DFT results

single H-for-Sc substitution 2.6 Å under the mixed Al–Sc termination of Al3Sc(111), H sits at the side of the vacancy, whose formation is included by rev-vdW-DF2 (remark: this method missed its lab check on pure metals; metastable, as the impurity lies lower away from the site) -> substitution energy (H taken from gaseous ½ H2, Sc returned to solid Sc) 2.43 eV, energy of segregation from the corresponding site 4.9 Å deep to this site (negative if favorable) -0.42 eV